{"compound": "Ni4BGe", "space_group": "No. 123", "method": "r2SCAN", "V/N [Å3/atom]": 11.2}
{"compound": "V5Ta", "space_group": "No. 189", "method": "r2SCAN+rVV10", "electronic density of states near the Fermi level (within about 0.2 eV) [states/eV per atom]": 1.529}
{"compound": "BaFeSeO6", "space_group": "No. 5", "system": "UUDD spin arrangement", "method": "HSE06", "largest local magnetic moment (spin contribution) [μ_B]": 1.894, "energy difference E − E(ferromagnetic start) [meV per Fe atom]": 6.609}
{"compound": "Zr2WTe6", "space_group": "No. 12", "method": "rev-vdW-DF2", "W-site bond length averaged over the 6 nearest neighbours [Å]": 2.797}
{"compound": "Mg2Ge", "space_group": "No. 189", "method": "PBEsol", "V/N [Å3/atom]": 19.8}
{"compound": "LaPtSbO6", "space_group": "No. 149", "method": "HSE06", "calculated bandgap [eV]": 4.21}
{"compound": "LaYNi4Si4", "space_group": "No. 65", "method": "PBEsol", "bulk modulus [GPa]": 140}
{"compound": "scheelite ZrGeO4", "system": "-1.5% biaxial strain parallel to (001)", "method": "PBEsol", "remark": "doubtful", "m_h* (harmonic average over directions) [m₀]": 1.445}
{"compound": "Gd2CuO4", "space_group": "No. 139", "system": "under uniaxial strain of -0.8% in the [100] direction", "method": "PBEsol+DMFT", "largest screened d-shell local moment in the paramagnetic phase [μ_B]": 0.221, "largest instantaneous d-shell magnetic moment [μ_B]": 0.787, "mass enhancement factor": 1.936}
{"compound": "YInOS2", "space_group": "No. 129", "method": "MACE-MPA-0 (machine-learned potential)", "elastic constant C44 [GPa]": 26.50, "Hill-averaged Poisson ratio": 0.286, "polycrystalline longitudinal elastic wave velocity v_l [km/s]": 5.064, "transverse elastic wave velocity in the polycrystal [km/s]": 2.772, "Debye temperature Θ_D from the average sound velocity [K]": 340.1}
{"compound": "YbNbO4", "space_group": "No. 141", "method": "PET-OMat-S (machine-learned potential)", "lowest optical phonon frequency at Γ (imaginary shown as negative) [cm⁻¹]": 62.18}
{"compound": "FeSeO4", "space_group": "No. 63", "method": "PBEsol+SOC", "remark": "not the ground state", "electronic density of states near the Fermi level (within about 0.4 eV) [states/eV per atom]": 0.491, "largest local magnetic moment (spin contribution) [μ_B]": 3.160, "maximum magnitude of the site-projected orbital moment [μ_B]": 0.022}
{"compound": "SrOsF6", "space_group": "No. 148", "method": "PBEsol", "V/N [Å3/atom]": 12.9}
{"compound": "LiMnI4", "space_group": "P2/m", "method": "r2SCAN", "electronic density of states near the Fermi level (within about 0.2 eV) [states/eV per atom]": 0.373, "spin polarization near the Fermi level [%]": 84.76, "largest local magnetic moment (spin contribution) [μ_B]": 4.097}
{"compound": "C2N2O6S2", "space_group": "No. 15", "system": "pressurized to 6 GPa", "method": "RS-DDH", "calculated bandgap [eV]": 6.63}
{"compound": "ordered In0.5Ga0.5Sb", "space_group": "No. 123", "system": "under uniaxial strain of +1% in the [110] direction", "method": "r2SCAN", "electronic density of states near the Fermi level (within about 0.2 eV) [states/eV per atom]": 0.549, "avg. Fermi velocity v_F [10⁵ m/s]": 8.849}
{"compound": "C6H4BClF3AsO2", "space_group": "No. 15", "method": "r2SCAN+D3(BJ)-ATM", "ΔH_f [eV atom⁻¹]": -0.75}
{"compound": "Sc2Pt8P", "space_group": "No. 123", "system": "pressurized to 3 GPa", "method": "PBEsol", "electronic density of states near the Fermi level (within about 0.4 eV) [states/eV per atom]": 0.377}
{"compound": "RuO4", "space_group": "No. 15", "system": "+1% biaxial strain parallel to (001)", "method": "rev-vdW-DF2", "V/N [Å3/atom]": 15.5}
{"compound": "FeCoNi3", "space_group": "No. 160", "method": "PET-OMat-S (machine-learned potential)", "lowest optical phonon frequency at Γ (imaginary shown as negative) [cm⁻¹]": 87.71}
{"compound": "HfPo", "space_group": "No. 225", "method": "OFR2", "remark": "doubtful", "avg. Fermi velocity v_F [10⁵ m/s]": 5.230}
{"compound": "Y6Cu4AgAu", "space_group": "I4/mmm", "method": "HSE06", "V/N [Å3/atom]": 22.1}
{"compound": "CoAl2", "space_group": "No. 225", "method": "SCAN", "electronic density of states near the Fermi level (within about 0.2 eV) [states/eV per atom]": 0.590, "avg. Fermi velocity v_F [10⁵ m/s]": 5.967}
{"compound": "HgIn4As4Se", "space_group": "R3m", "system": "+2.25% shear strain between [0001] and [1-100]", "method": "r2SCAN", "energy relative to the unstrained structure [meV per atom]": 0.990, "shear stress σ_s [GPa]": 0.489}